Compound; Symmetry; System; Theory; Remark; Result
LaPdPt₄; P6/mmm, hexagonal; -; PBEsol; -; θ_D from elastic constants 289.2 K
CaNi4Ga6; P-6m2; -; AM05; doubtful: it includes the strain energy of another functional's geometry; formation enthalpy -0.44 eV per atom
ordered Mg₀.₈₇₅Zn₀.₁₂₅; P6̄m2, hexagonal; neutral Mg on the Zn site, 48-atom supercell; r2SCAN; doubtful; density of states within about 0.4 eV of the Fermi energy 0.308 states/eV per atom
O₅V₂; Fdd2, orthorhombic; N atom occupying an O lattice site (site 1 of 3), doped with 3.33% nitrogen; r²SCAN+rVV10; -; "M_tot per cell 1 μ_B; maximum spin magnetic moment on a single atom 0.631 μ_B"